Computed values

## Ag₂LaSbTe₃S (space group Pm), on the lattice of Na2LaSbTe3S
r²SCAN+D3(BJ)+SOC results
CBM effective mass: 0.30 m₀

## HfGeSn₂Se₈ (space group P1̄)
rVV10 results
formation enthalpy: -0.4 eV per atom